[ωB97M-V//ωB97X-D3(BJ)] gas-phase dissociation AlMe(SH)⁺ → AlMe + SH⁺ (remark: not checked against measurements): energy of dissociation at 0 K = 6.27 eV
[ωB97M-V//ωB97X-D3(BJ)] dissociation of gaseous IrOBr⁺ into IrO and Br⁺ (remark: not checked against measurements; unsure, as CCSD(T) disagrees; a ground state's spin is unsure): energy of dissociation at 0 K = 5.20 eV
[ωB97M-V//ωB97X-D3(BJ)] gas-phase dissociation CuCp(CNMe)⁻ → CuCp + CNMe⁻ (as loosely held pieces), CNMe: methyl isocyanide (remark: not checked against measurements; far from the other functionals; the ion is at best metastable; a dipole-bound anion wouldn't show in this basis): energy of dissociation at 0 K = 2.18 eV
[ωB97M-V//ωB97X-D3(BJ)] the gas-phase dissociation OsO2F2⁻ → OsOF2⁻ + O (remark: not checked against measurements): energy of dissociation at 0 K = 5.15 eV
[ωB97M-V//ωB97X-D3(BJ)] dissociation of MoOCl(OH)⁻ into MoO(OH) and Cl⁻ in the gas phase (remark: not checked against measurements): energy of dissociation at 0 K = 2.45 eV
[ωB97M-V//ωB97X-D3(BJ)] gas-phase dissociation ZrCl(OMe)3⁻ → ZrCl(OMe)2 + OCH3⁻ (remark: not checked against measurements; the ion is at best metastable; a dipole-bound anion wouldn't show in this basis): energy of dissociation at 0 K = 3.36 eV
[ωB97M-V//ωB97X-D3(BJ)] anion dissociation (BCl2(NCO)⁻ → BCl(NCO)⁻ + Cl, gas phase) (remark: not checked against measurements): energy of dissociation at 0 K = 4.26 eV
[ωB97M-V//ωB97X-D3(BJ)] dissociation of gaseous RuF2Cl⁺ into RuFCl and F⁺ (remark: not checked against measurements; a ground state's spin is unsure): energy of dissociation at 0 K = 10.33 eV
[ωB97M-V//ωB97X-D3(BJ)] gas-phase dissociation GaPhCl2⁺ → GaCl2⁺ + Ph (remark: not checked against measurements): energy of dissociation at 0 K = 2.51 eV
[ωB97M-V//ωB97X-D3(BJ)] gas-phase O-loss channel [SeO2]⁺ → [SeO]⁺ + O (remark: not checked against measurements): energy of dissociation at 0 K = 2.39 eV
[ωB97M-V//ωB97X-D3(BJ)] gas-phase dissociation SiBr(OMe)3⁻ → SiBr(OMe)2 + OCH3⁻ (remark: not checked against measurements; the ion is at best metastable): energy of dissociation at 0 K = 3.24 eV
[ωB97M-V//ωB97X-D3(BJ)] breakup of the free negative ion CaS⁻ into atomic calcium and S⁻ (remark: not checked against measurements): energy of dissociation at 0 K = 2.46 eV
[ωB97M-V//ωB97X-D3(BJ)] ReS⁺ → Re⁺ + S in the gas phase (remark: not checked against measurements): energy of dissociation at 0 K = 3.45 eV
[ωB97M-V//ωB97X-D3(BJ)] gas-phase fragmentation reaction [W(CO)5(PH3)]⁺ → [CO]⁺ + W(CO)4(PH3) (remark: not checked against measurements; far from the other functionals): energy of dissociation at 0 K = 8.59 eV
[ωB97M-V//ωB97X-D3(BJ)] gas-phase dissociation GaBr3(thf)⁻ (in loosely held pieces) → GaBr2(thf) + Br⁻, thf: tetrahydrofuran (remark: not checked against measurements): energy of dissociation at 0 K = 1.69 eV
[ωB97M-V//ωB97X-D3(BJ)] gas-phase dissociation CoH(chd)⁺ (rearranged) → Co(chd)⁺ + H, chd: 1,3-cyclohexadiene (remark: not checked against measurements; spin-contaminated): energy of dissociation at 0 K = 2.08 eV
[ωB97M-V//ωB97X-D3(BJ)] gas-phase dissociation Ti(vinyl)Cl3⁻ → Ti(vinyl)Cl2⁻ (rearranged) + Cl (remark: not checked against measurements; unsure, as CCSD(T) disagrees): energy of dissociation at 0 K = 4.80 eV
[ωB97M-V//ωB97X-D3(BJ)] the gas-phase dissociation CH2FCHF2⁺ → CHF2CHF + H⁺, parent molecule: 1,1,2-trifluoroethane (remark: not checked against measurements): energy of dissociation at 0 K = 6.36 eV
[ωB97M-V//ωB97X-D3(BJ)] gas-phase dissociation CH2SiMe3⁺ (rearranged) → SiMe3⁺ + CH2, parent molecule: trimethylsilylmethyl radical (remark: not checked against measurements): energy of dissociation at 0 K = 4.13 eV
[ωB97M-V//ωB97X-D3(BJ)] gas-phase dissociation i-C3F7CN⁻ (much stretched) → CF3CF(CF2)CN + F⁻, parent molecule: heptafluoroisobutyronitrile (remark: not checked against measurements): energy of dissociation at 0 K = 3.22 eV
[ωB97M-V//ωB97X-D3(BJ)] the gas-phase dissociation SiF2(NHtBu)⁻ → SiF(NHtBu) + F⁻ (remark: not checked against measurements): energy of dissociation at 0 K = 2.89 eV
[ωB97M-V//ωB97X-D3(BJ)] dissociation of gaseous ScBr3⁺ into ScBr2 and Br⁺ (remark: not checked against measurements; unsure, as CCSD(T) disagrees): energy of dissociation at 0 K = 5.83 eV
[ωB97M-V//ωB97X-D3(BJ)] gas-phase CO elimination from Ru(CO)3(N2)⁻ yielding Ru(CO)2(N2)⁻ (remark: not checked against measurements): energy of dissociation at 0 K = 1.63 eV
[ωB97M-V//ωB97X-D3(BJ)] removal of a neutral NH2 fragment from CuF(NH2)⁺ in vacuum to leave CuF⁺ (remark: not checked against measurements; a ground state's spin is unsure): energy of dissociation at 0 K = 3.08 eV